Calculated properties

Within transition-state theory on HSE06-D3(BJ)//r²SCAN+rVV10, the etch step (*O)3Si(OH) + HF(g) + HF(g) → (*O)3SiF + HF(g) + H2O(g) (HF replacing OH, with a second HF as the proton's relay) on a-SiO₂ with 4.1 OH/nm² (at a site where one Si atom starts bonded to O at 1.59, O at 1.61, O at 1.64, O at 1.65 Å, 1.45 nm² cell) (remark: r2SCAN+rVV10 missed its lab check on barriers; one patch of a glass that a learned potential made; one site of one small amorphous model; the surface is metastable, as it has a lower form) is found to have a log10 of the rate constant (s⁻¹) from the adsorbed state at 25 °C of -11.5, a log10 of the rate constant (s⁻¹) from the adsorbed state at 250 °C of -1.4 and a log10 of the rate constant (s⁻¹) from the adsorbed state at 600 °C of 3.9.
Within optB88-vdW//rev-vdW-DF2, the reaction Al(C2H5)2(dmap)* → Al(C2H5)2* + dmap* on Al/Cu-terminated η2-CuAl(001) (axes b < c < a) (dmap: 1-dimethylamino-2-propoxide) (remark: the same calculation in rev-vdW-DF2 missed its lab check; no saddle was found on the path) is found to have an E_max(proposed path) − E(adsorbed reactant) of 0.88 eV and a maximum energy along the proposed reaction path, relative to the gas-phase reactant of -1.35 eV.
Within PBEsol ΔSCF on r²SCAN+rVV10 geometries, a C atom (bonded to 4 C) of intact adsorbed dicobalt hexacarbonyl tert-butylacetylene on clean (001) face of TiSi₂ in the C54 structure (coverage 0.64 per nm²) (remark: its lab check passed, but had no case like this; the thin slab distorts; the surface is metastable, as it has a lower form; partly dissociated, with a bond stretched by over 18%; a charge-transfer final state, so the main line may lie higher) is found to have a C 1s core-level binding energy relative to E_F (calibrated against one experimental peak) of 285.30 eV.
CaTiO₃ perovskite (1 Zn_Ti + 1 O vacancy per 8 f.u.) (lowest arrangement found, stress-free, space group P1, pseudocubic axes a ≤ b ≤ c) was studied in DFT (PBEsol) (remark: not checked against measurements), where its unit-cell dimension a equals 3.801 Å, its b lattice parameter equals 3.817 Å, its unit-cell edge length c equals 3.820 Å, its V_cell/Z equals 55.42 Å^3, its ⟨B–X–B⟩ angle (B = octahedral cation, X = bridging anion) equals 153.3 degrees and its max(abs(α − 90°), abs(β − 90°), abs(γ − 90°)) equals 1.2 degrees.
A complex of Sr at the La position and Si at the La position in hexagonal lanthanum sesquioxide (in its lowest form at each charge) was studied in HSE06 hybrid DFT (remark: not checked against measurements), where its lowest principal value of the elastic dipole tensor for q = -2, E_F = E_VBM (positive = expansive) equals 3.4 eV, its intermediate principal component of the defect elastic dipole in charge state -2, Fermi energy at the valence-band maximum, positive for a defect that expands the host equals 7.0 eV and its largest eigenvalue of the defect force-dipole tensor at charge -2, with the Fermi level at the valence band edge (positive when the defect expands the lattice) equals 13.1 eV.
The reaction H* + H* → H2(g) (recombinative desorption) at two top atoms that face each other across a trough (Ga-H and N-H) on otherwise unpassivated GaN(101̄0) surface (1.32 nm² cell) was studied in rev-vdW-DF2//r²SCAN+rVV10 (remark: r2SCAN+rVV10 missed its lab check on barriers), where its barrier height equals 1.31 eV, its reverse barrier height with respect to the products in their adsorbed state equals 0.13 eV and its overall kinetic barrier for reaction and desorption (largest cumulative climb between any state and a later one) equals 1.31 eV.
Within PBE0-D3(BJ)/SMD//B3LYP-D4, the aqueous cleavage of the Si-Si bond of Si(OH)3-Si(GeH3)3 (a cluster model of SiGe) by F⁻ (3 further explicit waters, etchant at 1 mol/L, associative path) (remark: this method missed its lab check; the change with temperature is unreliable) is found to have a log10 of the reaction rate per bond in 1/s from the Eyring equation at 80 °C with 1 M etchant of 4.1.
An O atom (bonded to 1 In, 1 Ga and 2 Zn; 3.36 Å from the defect) at an O vacancy holding one H (charge +1; as H on metal; the missing O was bonded to 2 In and 1 Zn; nearest metals In at 2.1 Å, Zn at 2.5 Å, Zn at 2.6 Å, In at 2.7 Å and Zn at 3.2 Å) in amorphous In-Ga-Zn oxide (In:Ga:Zn = 2:1:2) was studied in r2SCAN meta-GGA (remark: such values missed their lab check; a learned potential made the glass), where its ¹⁷O C_Q equals 1.93 MHz and its EFG tensor asymmetry equals 0.26.
PCl3 adsorbed on bare monoclinic HfO2(-111) (coverage 0.76 per nm², reacted: split into PCl2 (on Hf and O) and Cl (on Hf), 1 P-Cl bond opened) was studied in HSE06-D3//r²SCAN+rVV10 (remark: not checked against measurements; other products may be lower), where its energy change on reactive adsorption of the gas-phase molecule (negative if exothermic) equals -3.21 eV.
The reaction HF(g) → F(surface) + 1/2 H2(g) on W(110) with 10.6 F atoms per nm² coadsorbed with a pre-existing (2×1) half monolayer of O in three-fold hollow sites (1.13 nm² cell) was studied in RPBE//r²SCAN+rVV10 (remark: r2SCAN+rVV10 missed its lab check; a rebuilt layer, which a real surface needn't reach), where its mean energy of reaction for building up this coverage from zero equals -0.48 eV.
Within DFT-LDA, wurtzite AlN with Y on 33.3% of the cation sites ((0001) film at +3% biaxial strain, one quasi-random Al32Y16N48 cell, uniform polarization reversal through the layered hexagonal structure) (remark: the same calculation in r2SCAN+rVV10 missed its lab check; real films switch at far lower fields) is found to have an intrinsic switching field from the maximum slope of the energy path, forward of 17.2 MV/cm and a backward-switching intrinsic E_c, from the steepest gradient of the energy–polarization path of 17.3 MV/cm.
Within r2SCAN meta-GGA, interstitial Ta at the Frank partial of vacancy type in cubic elemental silicon (Fd3̄m) (Burgers vector 1/3⟨111⟩, line along ⟨110⟩, fault plane (111), core structure: 5/7 ring, with every atom fourfold, one defect per 15.4 Å of line) (remark: not checked against measurements) is found to have a core-site defect level (+1/0) above bulk E_v of 0.26 eV, a core-site defect level (0/-1) above bulk E_v of 0.50 eV, an ε(+2/+1) − E_VBM in the bulk of 0.13 eV, an ε(+1/0) − E_VBM in the bulk of 0.27 eV and an ε(0/-1) − E_VBM in the bulk of 0.65 eV.
Ge on Ga's site with added H near the interface of Al2O3 on cation-terminated In0.5Ga0.5As(001) (3.6 Å into the In0.5Ga0.5As from interface 1, the upper cation-terminated (001) face of In0.5Ga0.5As against Al2O3) was studied in HSE06 hybrid DFT (remark: one site in one model; not checked against measurements), where its binding energy of H relative to a free H atom (positive if bound), charge state +1 before and after binding equals 0.88 eV and its binding energy of H relative to a free H atom (positive if bound), charge state 0 before and after binding equals 1.91 eV.
An O atom (bonded to 2 In and 1 Ga at 1.83 to 2.20 Å) in In-Ga-O in the amorphous phase (In:Ga at. ratio 3:1) (defect-free, quenched sample 6) was studied in LAK on r²SCAN geometries (remark: such values missed their lab check; a learned potential made the glass; the sign means little, as η is near 1), where its ¹⁷O C_Q equals -3.26 MHz.
Within HSE06 hybrid DFT, interstitial hydrogen near the SiO₂/Si(001) heterointerface (0.6 Å into the amorphous SiO2 from interface 1, bonded to 2 Si at charge +1, bonded to 1 Si at charge -1, Fermi level at the VBM of Si, against H2 molecules) (remark: one site in one model; its rebonding leaves an atom further out short of a bond; not checked against measurements) is found to have an E^f (q = 0) of 1.32 eV.
Within rev-vdW-DF2, the reaction CHCHCCH(O)CH2CH2CC* + O* → CCHCCH(O)CH2CH2CC* + OH* on Ir(100) (remark: not checked against measurements) is found to have a reaction energy E_rxn, non-interacting separate adsorbates of 0.30 eV.